First-principles data

Within evGW0@PBEsol, K2AgYI6 (space group R3) is found to have a calculated smallest valence-to-conduction band gap at the same k-point of 4.782 eV.

Within hybrid DFT (HSE06), orthorhombic Cd2Zn3S2Se3 (space group Imm2, No. 44) is found to have a calculated smallest valence-to-conduction band gap at the same k-point of 2.000 eV.

In the lab, unstrained CuInS2 (chalcopyrite, I-42d) shows a band gap of 1.5 eV. Within evGW0@r2SCAN, chalcopyrite copper indium sulfide (space group I-42d, No. 122) (+3% (001) biaxial strain) is found to have a calculated smallest valence-to-conduction band gap at the same k-point of 0.422 eV.

Within DD-RSH-CAM, PbCd2Se3 (space group Imm2) is found to have a calculated smallest valence-to-conduction band gap at the same k-point of 2.637 eV.